{"compound": "In3Al2GaN6", "space_group": "C2/m", "method": "DFT (PBEsol)", "bulk modulus K [GPa]": 209}
{"compound": "In2Ga3AlP6", "space_group": "Pmm2", "method": "GFN1-xTB (tight binding)", "bulk modulus K [GPa]": 72}
{"compound": "Ga8PAs6Sb", "space_group": "R3m", "method": "DFT (PBEsol)", "bulk modulus K [GPa]": 67}
{"compound": "RhSi2", "space_group": "Fm-3m", "method": "HSE06 hybrid DFT", "bulk modulus K [GPa]": 177}
{"compound": "HgBe3S2Se2", "space_group": "Pmm2", "method": "DFT (PBEsol)", "bulk modulus K [GPa]": 78}
{"compound": "In2Al2PBi3", "space_group": "R3m", "method": "PET-OMAD-S (machine-learned potential)", "bulk modulus K [GPa]": 42}
{"compound": "TiNi2Pb", "space_group": "Fm-3m", "method": "DFT-LDA", "bulk modulus K [GPa]": 182}
{"compound": "CaYSeS", "space_group": "R3m", "method": "MACE-MPA-0 (machine-learned potential)", "bulk modulus K [GPa]": 66}
{"compound": "GeSi6C7", "space_group": "R3m", "method": "PET-OMAD-S (machine-learned potential)", "bulk modulus K [GPa]": 208}
{"compound": "ZrTaSnSe6", "space_group": "P3m1", "method": "rVV10", "bulk modulus K [GPa]": 37}
{"compound": "Ag2ZrP2", "space_group": "P-3m1", "method": "PET-OMat-S (machine-learned potential)", "bulk modulus K [GPa]": 101}
{"compound": "SrMgPdZn", "space_group": "R3m", "method": "DFT (PBEsol)", "bulk modulus K [GPa]": 43}